Simulation summary

According to PBEsol, Al₂AuTi₃ (P4/mmm) has a bulk resistivity × MFP, basal plane of 7.889 10⁻¹⁶ Ω m², a c-axis resistivity scaling figure of merit (ρ0λ) of 17.20 10⁻¹⁶ Ω m², a Poisson's ratio νH in the Hill approximation of 0.289, a speed of sound (longitudinal, polycrystalline) of 5.632 km/s, a polycrystalline shear wave velocity of 3.065 km/s and a θD from elastic constants of 404.9 K.